DFT results

[HSE06 hybrid DFT] diamond cubic Si, Ir_Si defect, charge 0, spin 1/2, about C3v symmetry, nucleus: Si with 4 Si at 2.35 to 2.36 Å, 5.86 Å from the atom with the most spin, mean of 3 alike: site spin magnetisation (Voronoi-cell integration) = 0.023 electrons, s-orbital spin population in the atom's PAW sphere = 0.002 electrons, Np↑ − Np↓ in the atom's PAW sphere = 0.009 electrons, d-orbital spin population in the atom's PAW sphere = 0.001 electrons
[PBEsol on HSE06 geometries] 3C-SiC in F-43m, O on C's site next to a vacancy of Si, 3C polytype, charge +1, spin 3/2, about C3v symmetry, nucleus: Si with 4 C at 1.88 to 1.89 Å, 4.61 Å from the atom with the most spin, mean of 6 alike (remark: a state with opposed spins is lower; not HSE06's ground state): site spin magnetisation (Voronoi-cell integration) = 0.008 electrons
[DD-PBE0 on HSE06 geometries] o-HfO2 in #29, F_O defect, charge 0, spin 1/2, on the O site with 3 Hf at a mean 2.10 Å, about C1 symmetry, nucleus: Hf with 7 O at 2.03 to 2.27 Å, 5.77 Å from the atom with the most spin (remark: this charge is never the stable one; the electron may be partly the host's own): site spin magnetisation (Voronoi-cell integration) = 0.004 electrons
[r2SCAN on HSE06 geometries] zinc-blende GaP, Va_P defect, charge 0, spin 1/2, about Cs symmetry, nucleus: Ga with 3 P at 2.39 to 2.49 Å, 3.59 Å from the atom with the most spin (remark: this charge is never the stable one): site spin magnetisation (Voronoi-cell integration) = 0.059 electrons
[HSE06 hybrid DFT] B4 OZn, Mn_Zn defect, charge +2, spin 3/2, about Cs symmetry, nucleus: Mn with 4 O at 1.77 to 1.82 Å, part of the defect and with the most spin: site spin magnetisation (Voronoi-cell integration) = 2.870 electrons, s-orbital spin population in the atom's PAW sphere = 0.016 electrons, Np↑ − Np↓ in the atom's PAW sphere = 0.024 electrons, d-orbital spin population in the atom's PAW sphere = 2.809 electrons
[HSE06 hybrid DFT] beta-N4Si3, Ta_i defect, charge +3, spin 1, about S6 symmetry, nucleus: Si with 4 N at 1.69 to 1.78 Å, 2.86 Å from the atom with the most spin, mean of 6 alike: site spin magnetisation (Voronoi-cell integration) = 0.017 electrons, s-orbital spin population in the atom's PAW sphere = 0.001 electrons, d-orbital spin population in the atom's PAW sphere = 0.004 electrons
[PBEsol on HSE06 geometries] alpha-quartz O2Si, nearest-neighbor Al_Si–B_Si pair, charge -1, spin 1/2, about C1 symmetry, nucleus: Si with 4 O at 1.59 to 1.63 Å, 3.24 Å from the atom with the most spin (remark: HSE06, which gave the structure, may spread the hole too far): site spin magnetisation (Voronoi-cell integration) = 0.000 electrons
[r2SCAN on HSE06 geometries] alpha-Al2O3 in R-3c, C on Al's site, charge +3, spin 1, about C1 symmetry, nucleus: C with 3 O at 1.29 to 1.30 Å, part of the defect, 2.84 Å from the atom with the most spin: site spin magnetisation (Voronoi-cell integration) = 0.001 electrons